| Compound | Symmetry | Case | Method | Remark | Electron band mass [m_0] |
|---|---|---|---|---|---|
| cubic InCl | No. 225 | - | TASK | - | 0.34 |
| K2TaNbO6 | R3m | 2 + 2 superlattice | PBEsol | - | 0.51 |
| tetragonal Ag<sub>2</sub>ScInS<sub>4</sub> | No. 82 | periodic 1/1 multilayer | HSE06 | - | 0.37 |
| trigonal YLuH<sub>2</sub>ClI<sub>3</sub> | No. 156 | periodic 2/2 multilayer | HSE06+D3 | - | 1.14 |
| tetragonal HfGeO<sub>4</sub> | No. 141 | - | r²SCAN | - | 0.47 |
| hexagonal CsRbAgCuTe<sub>2</sub> | No. 187 | periodic 2/2 multilayer | PBEsol | - | 0.07 |
| NbCoSi | F-43m | - | MS2 | - | 0.23 |
| Sc2SeSF2 | P21/m | 2 + 2 superlattice | r²SCAN | - | 0.51 |
| 1T-HfS2 | P-3m1 | - | HSE06+D3 | - | 0.59 |
| orthorhombic ZrTiSi<sub>2</sub>O<sub>8</sub> | No. 51 | periodic 2/2 multilayer | PBEsol | - | 2.79 |
| ZnHfO3 | R3c | - | optB88-vdW | - | 0.40 |
| Ti2Ru3Bi2 | R3m | - | r²SCAN | doubtful | 0.79 |
| Ba2HFI2 | P-4m2 | 1 + 1 superlattice | LDA | doubtful | 0.46 |
| Na4SiGeO6 | Cm | 1 + 1 superlattice | SOGGA | - | 0.44 |
| orthorhombic MgAsP | No. 24 | periodic 1/1 multilayer | PBEsol | - | 0.17 |
| orthorhombic MgAlGaSe<sub>4</sub> | No. 16 | periodic 3/3 multilayer | SCAN | - | 0.22 |
| InBiV2O8 | I-4 | 1 + 1 superlattice | LDA+U | - | 1.34 |
| trigonal KNaCu<sub>2</sub>Te<sub>2</sub> | No. 164 | - | PBEsol | - | 0.10 |
| tetragonal Sr<sub>2</sub>OTe | No. 129 | - | r²SCAN | - | 0.36 |
| monoclinic Ca<sub>2</sub>ZrPbO<sub>6</sub> | No. 12 | - | r²SCAN | - | 0.41 |
| trigonal LaScAg<sub>2</sub>Cd<sub>2</sub>P<sub>4</sub> | No. 156 | periodic 1/1 multilayer | r²SCAN | - | 0.51 |
| K2CAs2 | C2/m | - | HSE06 | doubtful | 1.10 |
| BaCaO4 | Cmme | 2 + 2 superlattice | OFR2 | - | 0.69 |
| AlInSe2 | Pmmn | 2 + 2 superlattice | MS-B86bl | doubtful: the gap is so narrow that the bands may be inverted | 0.13 |